Calculated properties

| compound | space group | case | functional | result |
|---|---|---|---|---|
| Cd$_{7}$ZnTe$_{8}$ | F$\bar{4}$3m | Te interstitial | r²SCAN+rVV10 with HSE06 band edges | number of unpaired spins in charge state +1 1; number of unpaired spins in charge state 0 0.00 |
| (101) Sr$_{2}$IrIn$_{8}$ surface | P4/mmm | In termination above In and Sr and, on the other side, In termination above Sr | r2SCAN | mean surface energy γ 0.74 J/m²; isotropic part of the mean tensile surface stress 0.8 N/m |
| aluminium nitride | - | Ru in an interstitial position | r²SCAN with HSE06 band edges | ZPL (h⁺ capture at q = +1) 3.52 eV; average phonon energy for hole capture in charge state +1 76 meV; FWHM at 300 K of the luminescence from hole capture by a centre of charge +1 0.75 eV |
| wurtzite GaN | P63mc | Si on Ga's site next to interstitial N | HSE06 | E$_{bind}$ ((Si$_\text{Ga}$-N$_\text{i}$)[+2] from Si$_\text{Ga}$[+1] + N$_\text{i}$[+1], positive means attraction) -0.47 eV; E$_{bind}$ ((Si$_\text{Ga}$-N$_\text{i}$)[+1] from Si$_\text{Ga}$[+1] + N$_\text{i}$[0], positive means attraction) 0.49 eV; E$_{bind}$ ((Si$_\text{Ga}$-N$_\text{i}$)[0] from Si$_\text{Ga}$[+1] + N$_\text{i}$[−1], positive means attraction) 1.29 eV |
| Y2Pd | Pnma | (100) surface, ending in Y over Y and Pd | r2SCAN | direction-averaged surface stress (tensile positive) 1.7 N/m |
| (001) barium monogermanide surface | Cmcm | BaGe termination above BaGe | r2SCAN | surface energy σ 0.49 J/m² |
| MgSi$_{2}$B$_{12}$ | Pnma | Al replacing Si, multiplicity 4, Wyckoff letter c, fractional position 0.08, 0.25, 0.87 | HSE06 | (0/+1) CTL above the VBM 0.42 eV; (0/+1) CTL below the CBM 2.22 eV; (−1/0) CTL above the VBM 1.09 eV; (−1/0) CTL below the CBM 1.54 eV |
| Al$_{3.75}$Ni$_{0.25}$C$_{3}$ | R$\bar{3}$m | random solid solution | r2SCAN | V/N 11.4 A^3/atom |